cadmium cyanamide in R-3m, +0.75% uniaxial strain along [11-20] by HSE06 => computed electronic band gap 3.62 eV
ordered Sr0.75Ca0.25Se2 in P2, +2.4% uniaxial strain along [001], other dimensions held by TPSSh => computed electronic band gap 1.37 eV